Simulation summary

| compound | symmetry | case | theory | remark | result |
|---|---|---|---|---|---|
| (101)-oriented α-cristobalite SiO2 with a single-silanol surface concentration of 4.9 × 10¹⁴ cm⁻² | - | O atom (in Cl3HOW; bonded to H and W) of the adsorbed product of the step O-WCl4* + H2O → O-WCl3(OH)* + HCl (earlier: WCl5 binds at O-H and loses Cl as HCl), adsorbed at an areal density of 0.61/nm² | r2SCAN on r2SCAN+rVV10 geometries | the product may have lower forms; less sure, as electrons probably drifted into a level that the hole pulls down | Bader charge of O (with the core hole, counting its charge) -0.73 e; adsorbate's gain of Bader electrons with the core hole (which overstates the charge transfer) 0.23 |
| fluorinated monoclinic HfO2(-111), with 18.3 F per nm² | - | surface O atom (bonded to 3 Hf; 3.3 Å below the adsorbate-free surface's top heavy atom; one of 2 alike) beside intact adsorbed Hf(NMe2)4, coverage 0.76 per nm² | r2SCAN on r2SCAN+rVV10 geometries | the surface is metastable, as it has a lower form; a bond of the surface opens | Bader charge of O (ground state) -1.29 e; Bader charge of O (with the core hole, counting its charge) -0.78 e |
| IGZO | #10 | complex formed by a zinc-on-gallium antisite defect and gallium-site silicon (Zn_Ga–Si_Ga), Ga and Zn ordered in rows, charge 0, atom: O with 1 Si at 1.64 Å and 2 Zn at 2.03 to 2.13 Å, 1.6 Å from the defect | r2SCAN | - | Bader charge of O (ground state) -1.50 e; change in the Bader charge of O (from the perfect crystal) -0.20 e |
| wurtzite ZnO | P63mc | Ga on Zn's site next to N on O's site, charge 0, atom: O with 1 Ga at 1.90 Å and 3 Zn at 2.00 to 2.03 Å, 1.9 Å from the defect | r2SCAN | - | Bader charge of O (ground state) -1.29 e; change in the Bader charge of O (from the perfect crystal) -0.02 e |
| sapphire (alumina) | - | hydrogen interstitial (H_i), in the q = +1 charge state | r2SCAN | - | Bader charge of O (one atom 1.0 Å from the defect's centre) -1.58 e; Bader charge of O (one atom 1.7 Å from the defect's centre) -1.66 e; Bader charge of Al (one atom 2.0 Å from the defect's centre) 2.50 e; Bader charge of Al (one atom 2.1 Å from the defect's centre) 2.51 e; Bader charge of O (one atom 2.1 Å from the defect's centre) -1.67 e; Bader charge of O (one atom 2.3 Å from the defect's centre) -1.67 e |
| m-zirconia | - | oxygen-site carbon (C_O), charge -2, on the O site with 4 Zr at 2.15 to 2.27 Å, atom: O with 3 Zr at 2.01 to 2.19 Å, 2.6 Å from the defect | r2SCAN | - | Bader charge of O (ground state) -1.29 e; change in the Bader charge of O (from the perfect crystal) 0.01 e |
| bare Ru(0001) surface | - | O atom (bonded to 3 Ru of the surface; one of 2 alike) of reacted RuO4 (split into O2Ru (on Ru) and 2 × O (on Ru)), adsorbed at an areal density of 0.99/nm² | r2SCAN on r2SCAN+rVV10 geometries | other products may be lower | Bader charge of O (ground state) -0.85 e; Bader charge of O (with the core hole, counting its charge) -0.64 e; adsorbate's gain of Bader electrons with the core hole (which overstates the charge transfer) 0.83 |
| HfZrO4 | Pc | Al on Zr's site next to C on O's site, polar orthorhombic phase, Hf and Zr in alternate (001) planes, charge +3, on the O site with 2 Zr at 2.04 to 2.16 Å and 1 Hf at 2.13 Å | r2SCAN | - | Bader charge of O (one atom 1.9 Å from the defect's centre) -1.28 e; Bader charge of O (one atom 2.0 Å from the defect's centre) -1.31 e; Bader charge of O (one atom 2.3 Å from the defect's centre) -1.43 e; Bader charge of O (mean over 2 atoms 2.4 Å from the defect's centre) -1.44 e; Bader charge of O (one atom 2.6 Å from the defect's centre) -1.41 e; Bader charge of O (one atom 2.9 Å from the defect's centre) -1.31 e |